MACE-MPA-0 (machine-learned potential) gives the (110) face of Ta4NbW (P4/mmm, no. 123) (9.2 Å film) a surface formation energy of 2.34 J/m^2.
HSE06 hybrid DFT gives the (010) surface of SrCa2Au (Pnma) (14.9 Å film) (remark: doubtful: it includes the strain energy of another functional's geometry) a surface formation energy of 0.44 J/m^2.
DFT (PBEsol) gives the (010) face of WAs2 (Cmc21, no. 36) (17.6 Å film) a surface formation energy of 1.23 J/m^2.
PBEsol+D3 gives the (010) face of LaBiO2Se (P21/m, no. 11) (8.1 Å film) (remark: doubtful: it includes the strain energy of another functional's geometry) a surface formation energy of 0.90 J/m^2.
LAK gives the (100) face of AuSnAs (C2, no. 5) (10.0 Å film) (remark: doubtful: it includes the strain energy of another functional's geometry) a surface formation energy of 0.54 J/m^2.
r2SCAN+SOC gives the (11-20) face of BaCuZn2 (R-3m, no. 166) (6.4 Å film) (remark: doubtful: it includes the strain energy of another functional's geometry) a surface formation energy of 0.77 J/m^2.
r2SCAN+D3(BJ) predicts that the (100) face of Pd3Au8 (C2/m, no. 12) (8.6 Å film) (remark: doubtful: it includes the strain energy of another functional's geometry) has a surface formation energy of 1.76 J/m^2.
HSE06 hybrid DFT gives the (11-20) face of B2PSb (R3m, no. 160) (5.2 Å film) (remark: doubtful: it includes the strain energy of another functional's geometry) a surface formation energy of 1.39 J/m^2.
optB88-vdW predicts that the (110) face of FeIr2Rh (Pmm2, no. 25) (4.3 Å film) (remark: not the ground state; doubtful: it includes the strain energy of another functional's geometry) has a surface formation energy of 2.46 J/m^2.
HSE06 hybrid DFT gives the (110) surface of Ir5InGa4 (P4/mmm) (4.2 Å film) (remark: doubtful: it includes the strain energy of another functional's geometry) a surface formation energy of 1.85 J/m^2.
PET-MAD-S 1.6 (machine-learned potential) predicts that the (001) face of LiPoO2Br (P21/m, no. 11) (21.5 Å film) has a surface formation energy of 0.75 J/m^2.
DFT (PBEsol) gives the (110) face of Pd5Ag3 (Fmmm, no. 69) (4.5 Å film) a surface formation energy of 1.41 J/m^2.
HSE06 hybrid DFT gives the (010) face of Ca3Zn4 (Immm, no. 71) (6.6 Å film) (remark: doubtful: it includes the strain energy of another functional's geometry) a surface formation energy of 0.77 J/m^2.
PET-OMat-S (machine-learned potential) predicts that the (100) face of Rh3Ni (I4/mmm, no. 139) (3.7 Å film) has a surface formation energy of 2.30 J/m^2.
r2SCAN+D3(BJ) gives the (100) face of Mg6AuGa (I4/mmm, no. 139) (9.8 Å film) a surface formation energy of 0.84 J/m^2.
HSE06 hybrid DFT predicts that the (100) face of Ag2TeS (Cmc21, no. 36) (6.7 Å film) (remark: doubtful: it includes the strain energy of another functional's geometry) has a surface formation energy of 0.17 J/m^2.
r2SCAN meta-GGA predicts that the (100) surface of La2NBi (P4/nmm) (7.2 Å film) has a surface formation energy of 0.95 J/m^2.
r2SCAN+SOC predicts that the (110) face of Rh2Pt3 (I4/mmm, no. 139) (3.9 Å film) (remark: doubtful: it includes the strain energy of another functional's geometry) has a surface formation energy of 2.26 J/m^2.
DFT (PBEsol) predicts that the (100) face of MoIr2Co (I4/mmm, no. 139) (7.6 Å film) has a surface formation energy of 3.39 J/m^2.
DFT (PBEsol) predicts that the (010) face of Hf2Zr2NbN5 (Imm2, no. 44) (4.5 Å film) has a surface formation energy of 1.60 J/m^2.
r2SCAN meta-GGA predicts that the (11-20) face of ZrNb2MoN4 (P3m1, no. 156) (7.5 Å film) has a surface formation energy of 2.22 J/m^2.
HSE06 hybrid DFT gives the (11-20) face of BaBePH (P3m1, no. 156) (17.9 Å film) a surface formation energy of 0.54 J/m^2.
r2SCAN+rVV10+SOC predicts that the (001) surface of Rh5CuAl6 (Immm) (12.8 Å film) (remark: doubtful: it includes the strain energy of another functional's geometry) has a surface formation energy of 2.00 J/m^2.
WC gives the (0001) face of D019 MoCo3 (6.0 Å film) (remark: doubtful: it includes the strain energy of another functional's geometry) a surface formation energy of 3.21 J/m^2.